Computed values

monoclinic HfO₂, carbon on the oxygen site complexed with tin on the hafnium site, charge +1, spin 1/2, on the O site with 3 Hf at a mean 2.08 Å, about C1 symmetry, nucleus: Hf with 7 O at 2.04 to 2.25 Å, 3.07 Å from the atom with the most spin by r2SCAN on HSE06 geometries (remark: this charge is never the stable one) => net spin on the atom (in its Voronoi cell) 0.008 electrons